DFT results

## Sc5Ga2Ge2 (Cmce)
r2SCAN results
Ge quadrupolar coupling magnitude: 34.0 MHz
highest pure quadrupole resonance frequency of germanium: 5.63 MHz

## Yb2ScNbO6 (Fm-3m)
r2SCAN results
enthalpy of formation: -3.2 eV per atom

## CdZn2Cl6 (C2/c)
r2SCAN+rVV10 results
enthalpy of formation: -1.4 eV per atom

## C6H6BrCuNO4 (P21/c)
r2SCAN+rVV10 shifted to the HSE06 gap results
photon energy at which the direct absorption coefficient reaches 1 μm⁻¹: 3.50 eV
computed blueshift of the absorption onset from the bandgap: 0.11 eV
photon energy at which the direct absorption coefficient reaches 10 μm⁻¹: 4.62 eV
α_direct at λ = 589 nm: 0.00 per μm
ideal solar cell efficiency for a 0.5 μm thick absorber with direct absorption only: 0.8 %

## La3CTe (Pnma)
r2SCAN+rVV10 results
normalized volume derivative of the magnetic moment, (V/M)(dM/dV): 0.78
hydrostatic bulk modulus: 53.7 GPa

## HfTiAs2 (P-3m1)
r2SCAN results
optical absorption per unit volume of a small spherical particle in water between 400 and 700 nm: 16 μm²/μm³
optical absorption per unit volume of a small spherical particle in water between 700 and 1350 nm: 5.7 μm²/μm³

## VMn2Ga5 (I4/mmm)
r2SCAN results
saturation magnetisation μ_0M_s: 0.45 T
spin polarization of the density of states at the Fermi level: -29 %

## KYSnSe4 (P21)
r2SCAN+rVV10 results
n(Se 4p) per atom summed over filled states: 4.7
barycentre of the filled part of the Se 4p band referenced to the valence band edge Ev: -1.74 eV